First-principles data

Calculations on Sr2HfTiO6 [P4/mmm, #123] (-3% uniaxial strain along [100]) with CHGNet 0.3.0+D3(BJ) (machine-learned potential) yield a strain energy of 7.820 meV/atom and an applied uniaxial stress (σ > 0 for tension) of -6.384 GPa.
With PBEsol, we obtain for InGa3Te4 [P3m1, #156] (remark: doubtful: it includes the strain energy of another functional's geometry) a formation energy of -0.29 eV atom⁻¹.
With RPBE, we obtain for Mg3ZnO4 [Pm-3m, #221] (+2.4% uniaxial strain along [111], other dimensions held) a theoretical E_g of 2.08 eV.
Calculations on YP [Fm-3m, #225] with PBEsol yield a calculated density of 4.527 g/cm³, a mean nearest-neighbour (NN) spacing of 2.802 Å, a unit-cell parameter a of 5.603 Å and a P-site bond length averaged over the 6 nearest neighbours of 2.802 Å. Measurements on it find a density of 4.32 g/cm³ (X-ray) and a = 5.661 Å (NaCl type).
With PBEsol, we obtain for SnGe9 [Imm2, #44] (+1.6% uniaxial strain along [001]) a density of states within about 0.2 eV of the Fermi energy of 0.037 states/eV per atom, a strain energy of 1.450 meV/atom and an applied uniaxial stress (σ > 0 for tension) of 1.321 GPa.
With PET-MAD-S 1.6 (machine-learned potential), we obtain for Ti3NiSi4 [Pmc2_1, #26] (-0.5% biaxial strain in the (001) plane) a strain energy of 0.517 meV/atom and a mean biaxial stress (tension positive) of -1.169 GPa.
Calculations on Na2PtO3 [Fddd, #70] (-2% biaxial strain in the (001) plane) with HSE06@PBE yield a theoretical E_g of 3.11 eV.
Calculations on CaPtGa [Pnma, #62] (+1% uniaxial strain along [100]) with PBEsol yield a density of states within about 0.4 eV of the Fermi energy of 0.536 states/eV per atom, a strain energy of 0.561 meV/atom and an applied uniaxial stress (σ > 0 for tension) of 0.775 GPa.
Calculations on K2In3Ga3 [R3m, #160] with PBE+D3 (remark: doubtful: it includes the strain energy of another functional's geometry) yield a formation energy of 0.04 eV atom⁻¹.
With PBE, we obtain for Y2AlN3 [C2/m, #12] (on the lattice of Sc2AlN3) a K_0 of 358 GPa.
With r2SCAN+D3(BJ), we obtain for Al4Te2SeS [P3m1, #156] a theoretical E_g of 1.23 eV.
Calculations on BaCaRu2O6 [I-42m, #121] with PBEsol yield a density of states within about 0.2 eV of the Fermi energy of 0.579 states/eV per atom, a spin polarization around the Fermi energy of -12.56 % and a largest local spin magnetic moment μ_spin of 1.101 μB.